Computed values

DFT-PBE predicts that an orthorhombic Bi<sub>2</sub>Se<sub>3</sub>(100) slab [#62] (film thickness 17.5 Å) has an ionization potential of 5.35 eV.

DFT-PBE predicts that the (11-20) surface of RbScO2 [P63/mmc] (8.2 Å film) has an ionization potential of 2.87 eV.